DFT results

## GaCr$_3$V$_4$ in No. 123
DFT (r2SCAN) results
m(V): -0.91 μ_B

## OsPbCa$_2$O$_6$ in No. 146
DFT (r2SCAN) results
m(Os): 0.91 μ_B